Computed values

Task: estimate the hybrid DFT (HSE06) result for Al$_2$VHf (P4/mmm, no. 123).
Answer: elastic Debye temperature 431.8 K